Relaxed structures from a DFT study of Si on La's site next to interstitial H in La2O3 (P-3m1)

They can include metastable forms, forms that only their symmetry keeps from distorting, and reference structures, such as a clean host or a free molecule. Many lattices were held, and may come from another functional. Learned potentials proposed many of the starting structures, and made any amorphous part.

A supercell with the defect (1 H, 27 La, 42 O and 1 Si atoms, charge +2), relaxed in r2SCAN:
71
Lattice="9.8381 -3.408 0 1.9676 -10.224 -6.127 -1.9676 10.224 -6.127" pbc="T T T"
La 1.856 -1.15 -10.767
La 7.823 -4.576 -10.691
La 5.907 -1.191 -10.727
O 1.952 1.148 -10.168
O 5.919 1.137 -10.173
O 3.889 -2.276 -10.133
O 7.868 -2.255 -10.067
O 9.795 -5.752 -10.008
O 9.898 -8.011 -8.256
O 3.974 -4.523 -8.325
O 1.913 -1.125 -8.303
O 5.882 -1.127 -8.336
O -0.016 2.309 -8.31
O 3.934 2.284 -8.344
O 7.841 2.35 -8.329
O 7.781 -4.562 -8.197
O 5.303 -8.409 -7.954
La 9.79 -5.718 -7.65
La 3.911 -2.257 -7.694
La 7.843 -2.27 -7.668
La 1.944 1.161 -7.742
La 5.916 1.155 -7.727
La -0.034 4.598 -7.691
La 3.939 4.58 -7.692
La 7.982 -9.134 -7.608
La 5.816 -5.817 -7.6
La 2.074 -5.736 -7.616
H 5.506 -9.81 -6.705
O 9.977 -10.302 -6.282
O 7.759 -6.948 -6.277
O -0.066 6.966 -6.232
O 1.999 -3.351 -6.122
O 3.922 0.022 -6.127
O 7.861 0.046 -6.098
O 0.009 0.091 -6.111
O 1.983 3.39 -6.142
O 5.852 3.387 -6.134
O 3.92 6.734 -6.07
O 6.001 -10.329 -6.038
O 3.913 -6.427 -6.004
O 5.886 -3.257 -5.982
O 7.55 6.555 -5.988
La 3.989 2.263 -4.85
La 1.959 -1.133 -4.8
La -0.014 2.313 -4.801
La 1.973 -7.927 -4.663
La 5.88 -7.889 -4.653
La 9.85 -7.897 -4.612
La 3.931 -4.482 -4.617
La 7.861 -4.433 -4.628
La 5.885 -1.134 -4.569
La 7.862 2.239 -4.59
La 2.01 5.645 -4.608
O 5.948 -5.643 -3.979
O 9.881 -5.606 -3.992
O 1.998 1.175 -4.006
O 1.908 -5.653 -3.948
O 7.959 -2.166 -3.888
O 0.018 4.486 -3.938
O 3.822 -2.142 -3.849
O 5.844 1.198 -3.848
O 3.881 4.343 -3.846
Si 1.933 1.12 -2.342
O 3.924 -4.498 -2.154
O 7.863 -4.511 -2.237
O 5.926 -1.193 -2.096
O 1.909 -0.504 -2.031
O 0.542 1.951 -2.027
La 9.83 -5.571 -1.503
La 3.913 -2.26 -1.504
La 7.979 -2.308 -1.465

A supercell with the defect (1 H, 47 La, 72 O and 1 Si atoms, charge +2), relaxed in PBEsol:
121
Lattice="0 13.6321 0 11.8057 -6.816 0 0 -6.816 -12.254" pbc="T T T"
O 4.101 -6.854 -12.176
O 2.011 -3.002 -12.157
O 11.432 -0.191 -12.133
La 11.791 -11.396 -10.763
La 9.878 -7.962 -10.763
La 3.891 -4.487 -10.755
La 5.875 -1.093 -10.757
La 3.958 2.324 -10.756
La 5.935 -7.959 -10.727
La 7.813 -4.58 -10.739
La 11.737 -4.533 -10.746
La 9.792 -1.154 -10.718
La 1.961 -1.115 -10.736
La 7.915 2.238 -10.728
La 1.894 5.67 -10.748
O 7.905 -9.114 -10.146
O 11.779 -9.116 -10.064
O 1.958 -5.691 -10.132
O 5.851 -5.672 -10.066
O 9.795 -5.696 -10.134
O 7.765 -2.328 -10.118
O 1.96 1.244 -10.141
O 5.918 1.175 -10.125
O 3.916 4.584 -10.085
O 11.794 -2.304 -10.04
O 3.969 -2.249 -10.046
O 9.822 1.147 -10.009
O 5.941 -7.956 -8.291
O 9.828 -7.958 -8.349
O 0.001 -4.58 -8.295
O 7.836 -4.557 -8.306
O 11.761 -4.565 -8.314
O 3.899 -4.539 -8.301
O 5.911 -1.092 -8.331
O 3.948 2.298 -8.329
O 7.888 2.293 -8.28
O 1.939 5.678 -8.313
O 9.78 -1.161 -8.238
O 1.961 -1.107 -8.231
La 11.775 -9.121 -7.69
La 9.793 -5.704 -7.662
La 3.973 -2.267 -7.681
La 7.807 -2.292 -7.651
La 11.779 -2.271 -7.651
La 1.961 1.192 -7.737
La 5.92 1.157 -7.661
La 3.929 4.581 -7.681
La 1.956 7.931 -7.655
La 5.863 -5.672 -7.647
La 9.842 1.117 -7.616
La 7.898 4.553 -7.647
O 5.85 -3.351 -6.167
O 7.979 -6.809 -6.098
O 11.766 -6.808 -6.098
O 9.871 -3.501 -6.071
O 1.933 -3.378 -6.091
O 3.978 0.038 -6.112
O 7.776 0.048 -6.066
O 1.958 3.347 -6.145
O 5.845 3.374 -6.099
O 9.906 3.465 -6.089
O 0.003 6.734 -6.098
O 3.918 6.79 -6.14
La 1.971 -1.198 -4.898
La 11.769 -4.556 -4.756
La 3.963 2.291 -4.765
La 9.866 -7.941 -4.607
La 7.918 -4.569 -4.569
La 3.93 -4.54 -4.615
La 9.863 -1.156 -4.566
La 5.886 -1.1 -4.616
La 7.865 2.257 -4.598
La 1.945 5.673 -4.616
La 5.884 5.655 -4.585
La 0.01 9.141 -4.565
O 7.866 -2.277 -3.955
O 1.97 1.054 -4.044
O 7.86 4.537 -3.964
O 5.909 7.946 -3.97
O 1.962 7.96 -3.966
O 9.92 -5.638 -3.863
O 11.801 -2.373 -3.903
O 0.144 -2.187 -3.86
O 3.833 -2.242 -3.93
O 9.855 1.129 -3.943
O 5.841 1.209 -3.891
O 3.923 4.471 -3.927
Si 1.988 1.184 -2.368
O 5.892 -1.131 -2.219
O 7.878 2.265 -2.168
O 1.95 5.711 -2.234
O 5.882 5.661 -2.163
O 9.817 5.657 -2.223
O 3.936 9.085 -2.198
O 7.889 -4.557 -2.141
O 9.859 -1.163 -2.135
O 0.562 1.99 -2.084
O 3.398 2.031 -2.106
O 0.004 9.126 -2.146
O 2.103 -0.363 -1.789
La 9.903 -5.736 -1.461
La 3.959 -2.314 -1.538
La 7.848 -2.27 -1.549
La 5.919 1.144 -1.519
La 9.861 1.135 -1.523
La 0.084 4.489 -1.482
La 3.854 4.511 -1.493
La 7.875 4.546 -1.545
La 11.794 4.631 -1.451
La 1.962 7.947 -1.537
La 5.907 7.932 -1.535
H 3.369 0.096 -0.596
O 10.035 -3.553 -0.075
O 5.792 -3.327 -0.08
O 5.709 3.273 -0.13
O 1.993 10.459 -0.137
O 7.739 0.031 -0.046
O 9.892 3.449 -0.029
O 0.003 6.771 -0.01
O 3.924 6.796 -0.03
O 7.913 6.829 -0.012

A supercell with the defect (1 H, 47 La, 72 O and 1 Si atoms, charge +2), relaxed in RPBE:
121
Lattice="0 13.6321 0 11.8057 -6.816 0 0 -6.816 -12.254" pbc="T T T"
O 4.061 -6.867 -12.174
O 1.994 -3.045 -12.137
O 11.501 -0.178 -12.117
La 9.878 -7.961 -10.774
La 0.013 -4.573 -10.791
La 7.825 -4.569 -10.753
La 3.894 -4.484 -10.752
La 11.744 -4.527 -10.76
La 5.88 -1.103 -10.766
La 7.913 2.24 -10.752
La 3.958 2.325 -10.767
La 1.887 5.687 -10.764
La 5.947 -7.965 -10.73
La 1.963 -1.112 -10.741
La 9.801 -1.144 -10.728
O 7.909 -9.115 -10.156
O 11.777 -9.11 -10.069
O 1.971 -5.679 -10.133
O 5.858 -5.675 -10.079
O 9.803 -5.694 -10.135
O 7.777 -2.321 -10.124
O 1.961 1.247 -10.146
O 5.917 1.167 -10.136
O 3.917 4.585 -10.102
O 3.97 -2.251 -10.045
O 11.795 -2.305 -10.044
O 9.832 1.162 -10.033
O 5.944 -7.958 -8.293
O 9.825 -7.957 -8.333
O 0.013 -4.572 -8.286
O 7.842 -4.553 -8.298
O 11.763 -4.561 -8.29
O 3.912 -4.54 -8.275
O 5.916 -1.1 -8.315
O 3.953 2.295 -8.314
O 7.885 2.288 -8.28
O 1.94 5.695 -8.314
O 1.964 -1.103 -8.242
O 9.787 -1.146 -8.243
La 11.783 -9.111 -7.678
La 9.794 -5.704 -7.662
La 3.965 -2.263 -7.66
La 5.926 1.148 -7.666
La 1.962 1.186 -7.727
La 3.924 4.586 -7.683
La 5.881 -5.679 -7.636
La 7.827 -2.287 -7.635
La 11.786 -2.259 -7.649
La 9.849 1.131 -7.619
La 7.895 4.546 -7.633
La 1.958 7.944 -7.638
O 1.969 3.394 -6.158
O 7.943 -6.805 -6.098
O 11.772 -6.813 -6.105
O 9.849 -3.46 -6.083
O 1.949 -3.368 -6.096
O 5.87 -3.362 -6.123
O 3.973 0.027 -6.111
O 7.797 0.033 -6.062
O 5.865 3.388 -6.102
O 9.882 3.45 -6.093
O 0.006 6.756 -6.092
O 3.93 6.765 -6.116
La 11.756 -4.539 -4.785
La 1.968 -1.182 -4.837
La 3.979 2.293 -4.796
La 9.859 -7.939 -4.615
La 7.897 -4.559 -4.58
La 3.936 -4.539 -4.618
La 5.892 -1.107 -4.614
La 9.855 -1.149 -4.581
La 7.875 2.265 -4.609
La 1.956 5.665 -4.622
La 5.881 5.655 -4.588
La 0.011 9.126 -4.58
O 1.971 1.12 -4.07
O 7.864 4.543 -3.966
O 5.906 7.943 -3.963
O 1.968 7.956 -3.974
O 9.92 -5.628 -3.882
O 11.8 -2.378 -3.91
O 7.864 -2.273 -3.948
O 0.119 -2.201 -3.884
O 3.841 -2.243 -3.922
O 9.856 1.132 -3.949
O 5.839 1.215 -3.892
O 3.926 4.438 -3.904
Si 1.959 1.153 -2.386
O 5.89 -1.126 -2.196
O 7.879 2.267 -2.162
O 1.956 5.703 -2.223
O 9.823 5.668 -2.212
O 3.937 9.091 -2.179
O 7.895 -4.562 -2.13
O 9.867 -1.16 -2.13
O 0.547 1.964 -2.063
O 5.874 5.655 -2.145
O 0.009 9.131 -2.142
O 2.013 -0.45 -1.954
O 3.376 1.941 -2.017
La 9.914 -5.724 -1.471
La 3.946 -2.301 -1.531
La 7.863 -2.274 -1.527
La 5.933 1.147 -1.516
La 9.865 1.137 -1.511
La 0.077 4.487 -1.483
La 3.855 4.497 -1.479
La 7.876 4.55 -1.526
La 1.963 7.947 -1.522
La 5.909 7.931 -1.517
La 0.009 11.456 -1.47
H 3.427 0.249 -0.606
O 10.017 -3.526 -0.096
O 5.819 -3.342 -0.061
O 5.732 3.291 -0.125
O 1.986 10.441 -0.135
O 7.769 0.026 -0.047
O 9.867 3.436 -0.017
O 0.009 6.784 -0.015
O 3.916 6.789 -0.027
O 7.912 6.821 -0.014
